DFT results

compound  system  theory  remark  centroid of the Ru d resonance in the conduction band with respect to the VBM [eV]  E_bottom(Ru d level in CB) − E_V [eV]  upper edge of the Ru d level in the conduction band relative to the VBM [eV]  electron filling of the ruthenium d level resonant with the conduction band [%]  Ru character of the Ru d level in the conduction band [%]
2H-stacked MoS2 (P63/mmc) in which ruthenium substitutes for 4.17% of the molybdenum atoms (impurity density 7.7×10²⁰ cm⁻³)  bulk van der Waals crystal, ordered neutral dopants, lattice fixed at undoped-host r2SCAN+rVV10 values, mm2 (C2v) site, without spin-orbit coupling  LAK on r2SCAN+rVV10 geometries  not checked against measurements; another form is close in energy, and other methods may prefer it; the valence band edge is ill-defined  1.21  0.91  1.39  0.0  33